## ordered GaTe0.125Se0.875 [P3m1], -1.5% [11-20] uniaxial strain
rVV10 results
lowest optical phonon at the zone centre (negative if imaginary): 11.60 cm⁻¹

## RuNaF6 [R-3], -0.5% (0001) biaxial strain
LDA results
magnetic moment: 0.4 μB/atom

## Co6MoTi [P4/mmm], in the unit cell of TiMoRu6
PBEsol+SOC results
remark: doubtful
density of states within about 0.2 eV of the Fermi level: 1.090 states/eV per atom
largest spin moment on one atom: 1.043 μB
largest orbital moment on one atom, in size: 0.070 μB

## NiWB [Cmcm]
r²SCAN+rVV10 results
volume: 10 Å³/atom

## SnLiRbCl6 [P312], under biaxial strain of +1.6% in the (0001) plane, other dimensions fixed
PBEsol results
remark: without LO-TO splitting
highest zone-center phonon: 309 cm-1

## Mg3K2SiP4 [C222]
SCAN results
calculated smallest direct gap: 2.058 eV

## WTa4 [R-3m], -4.5% [11-20] uniaxial strain
rev-vdW-DF2 results
remark: without LO-TO splitting
highest zone-center phonon: 180 cm-1

## In3Ba3Ge2SbO14 [P321]
optB86b-vdW results
remark: doubtful: it includes the strain energy of another functional's geometry
formation energy: -2.2 eV/atom